We ran HSE06 + spin-orbit coupling on n-type conduction in In₂Zn₃S₆ (P3m1) and found that its thermoelectric power at 900 K and a carrier density of 1e+18 cm⁻³ is -381 μV/K, its thermoelectric power at 900 K and a carrier density of 1e+19 cm⁻³ is -258 μV/K and its thermoelectric power at 900 K and a carrier density of 1e+20 cm⁻³ is -107 μV/K.
When holes in Pb₃GeO₅ (P2₁) is calculated with HSE06 + spin-orbit coupling, the thermoelectric power at 900 K and a carrier density of 1e+18 cm⁻³ is 737 μV/K, the thermoelectric power at 900 K and a carrier density of 1e+19 cm⁻³ is 538 μV/K, the thermoelectric power at 900 K and a carrier density of 1e+20 cm⁻³ is 342 μV/K and the thermoelectric power at 900 K and a carrier density of 1e+21 cm⁻³ is 158 μV/K.
We ran r2SCAN + spin-orbit coupling on holes in MgSnSb2 (I-42d) (remark: The undoped crystal's own electrons and holes change the coefficient by 10 μV/K or more up to 10¹⁹ per cm³ at 900 K, and the second set's often at heavier doping and lower temperature too. Those values hang on the gap, and on giving electrons and holes the same relaxation time. r2SCAN usually makes a gap too narrow. HSE06 gives these bands a gap of 0.85 eV) and found that its thermoelectric power at 900 K and a carrier density of 1e+18 cm⁻³ is 176 μV/K, its thermoelectric power at 900 K and a carrier density of 1e+19 cm⁻³ is 386 μV/K, its thermoelectric power at 900 K and a carrier density of 1e+20 cm⁻³ is 214 μV/K and its thermoelectric power at 900 K and a carrier density of 1e+21 cm⁻³ is 85 μV/K.
We ran HSE06 + spin-orbit coupling on holes in SrMgSn (Pnma) and found that its thermoelectric power at 900 K and a carrier density of 1e+18 cm⁻³ is -48 μV/K, its thermoelectric power at 900 K and a carrier density of 1e+19 cm⁻³ is -38 μV/K, its thermoelectric power at 900 K and a carrier density of 1e+20 cm⁻³ is 50 μV/K and its thermoelectric power at 900 K and a carrier density of 1e+21 cm⁻³ is 62 μV/K.